Computed values

Q: What does DFT-PBEsol give for MgCu$_2$S$_2$Se [I$\bar{4}$m2]?
A: The density of states within about 0.2 eV of the Fermi level is 0.583 states/eV per atom, the shear modulus (Hill average) is 15.67 GPa, the Young's modulus (Hill average) is 43.98 GPa, the elastic constant C11 is 111.7 GPa, the elastic constant C12 is 49.79 GPa and the elastic constant C13 is 68.57 GPa.

Q: What does vdW-DF-C09 give for CaPtZnAl$_2$ [I4mm]?
A: The density of states within about 0.2 eV of the Fermi level is 0.482 states/eV per atom.

Task: estimate the DFT-PBEsol result for TiNbAl$_6$ [P4/mmm].
Answer: density of states within about 0.2 eV of the Fermi level 0.291 states/eV per atom, shear modulus (Hill average) 102.8 GPa, Young's modulus (Hill average) 240.8 GPa, elastic constant C11 230.0 GPa, elastic constant C12 96.46 GPa and elastic constant C13 48.03 GPa

Q: What does DFT-PBEsol give for Ti$_4$ZnCoN$_2$ [Amm2] ((010) in-plane biaxial strain of +1.2%)?
A: The density of states within about 0.2 eV of the Fermi level is 0.619 states/eV per atom, the energy relative to the unstrained cell is 4.367 meV/atom and the mean in-plane stress, positive in tension is 4.861 GPa.